Computed values

cubic TlTi3N (#221), (310) slab by DFT (r2SCAN) -> electron work function 3.79 eV
AgCu3V4O12 (Im-3) by r2SCAN+U -> theoretical band-gap energy 0.00 eV
monoclinic VMg4O5 (#12), temperature: 300 by DFT (r2SCAN) (remark: without scattering by spins) -> r2SCAN-BTE phonon thermal conductivity at 300 K, maximised over all directions 31.83 W/mK, r2SCAN-BTE orientationally averaged lattice thermal conductivity at 300 K in the isotopically pure limit 28.82 W/mK, κL along a at 300 K (BTE, r2SCAN) 27.41 W/mK, phonon thermal conductivity along b at 300 K from r²SCAN Boltzmann transport calculations 31.83 W/mK, lattice thermal conductivity κL in the c direction at 300 K from the phonon BTE with the r2SCAN functional 21.98 W/mK
rhombohedral Ca4Se3S (#160) by DD-r2SCANH with spin-orbit coupling -> theoretical band-gap energy 5.05 eV
triclinic W2FeLi2O8 (#2) by r2SCAN+U -> ΔEf -2.23 eV per atom
defect pyrochlore W2CsO6 by DFT (r2SCAN) -> largest atomic magnetic moment 0.23 Bohr magnetons, μ_0M_s 0.08 T, ferromagnetic stabilization energy relative to the lowest competing magnetic order 11 meV per magnetic atom
Cu2SiO3 (Cmc21), (110) surface by DFT (r2SCAN) -> surface formation energy 0.60 J m-2
cubic HfOS (#198) by DFT (r2SCAN) -> clamped-ion dielectric permittivity ε(∞) 6.52, min ω_opt(Γ) 108 cm⁻¹, highest optical phonon frequency for q → 0 including the nonanalytic term 633 cm⁻¹